First-principles data

Cu3P4S3I3 in Pnma by r2SCAN+rVV10 => bulk modulus 23 GPa
MgBeC in P4/nmm, No. 129 by r2SCAN meta-GGA => net magnetic moment 0.00 μB per atom
KSi2P3 in P-4m2, No. 115, (1 0 0) surface by r2SCAN meta-GGA => surface energy 0.37 J/m²
BeB2ON2 in Cmc21, No. 36 by DD-RSH-CAM => calculated band gap 8.88 eV
KGaSe2 in I-4m2, No. 119 by r2SCAN+rVV10 => volume 25.7 Å³ per atom
Zn2GeTe4 in P-3m1, No. 164 by r2SCAN+rVV10 => density 5.82 g/cm³, energy above competing phases 171 meV/atom, cohesive energy 2.65 eV/atom, states at Fermi level 0.54 per eV per atom
As2S9 in R32, No. 155 by r2SCAN+rVV10 => volume 38.3 Å³ per atom
A15 Mo3Sn in Pm-3n, No. 223, (1 1 0) surface by r2SCAN meta-GGA => work function 4.52 eV
Ta4Mo2Re2O23 in R32, No. 155 by G0W0 from r2SCAN => calculated band gap by G0W0 2.92 eV
pyrochlore lanthanum stannate by HSE06 hybrid DFT => volume 13.9 Å³ per atom
RbBiSe2 in P63/mmc, No. 194, (0001) surface by r2SCAN+rVV10 => semilocal ionisation energy 1.90 eV, semilocal electron affinity 0.51 eV
zinc-blende beryllium selenide in F-43m, No. 216 by HSE06 hybrid DFT => calculated least direct gap 5.43 eV, calculated band gap with spin-orbit coupling 3.32 eV, density 4.28 g/cm³, energy above competing phases -939 meV/atom [experiment: smallest direct gap = 5.5 eV (zincblende, direct gap at zone centre), band gap = 4.3 eV (adamantine, 300 K), density = 4.315 g/cm³ (sphalerite)]
Ni5Pd3 in P4/mmm, No. 123 by r2SCAN meta-GGA (remark: the magnetic order is undecided) => largest atomic moment 0.89 μB, magnetisation 0.53 T, size of the spin polarisation at Fermi level 69 %, lead of parallel spins over the best other order 2 meV per magnetic atom
Pt3AgSn4 in P63/mmc, No. 194 by BEEF-vdW => density 10.93 g/cm³, energy above competing phases 49 meV/atom, states at Fermi level 0.45 per eV per atom
Li4Zn2GaNbS8 in P-42m, No. 111 by r2SCAN meta-GGA => calculated band gap 0.00 eV
LaCeAl2O6 in R32, No. 155 by r2SCAN+U => volume 10.8 Å³ per atom